1. Mn3Pd7 [C2/m], (510) surface: PET-MAD, on structures that it relaxed and DFT didn't (remark: on (510), C next to Mn, H to Mn and Pd) barrier to splitting adsorbed CH4 by a learned potential, which relaxed the structures 0.34 eV, transition-state energy for splitting CH4 by a learned potential, which relaxed the structures -0.16 eV, energy of CH4's fragments side by side by a learned potential, which relaxed the structures -0.75 eV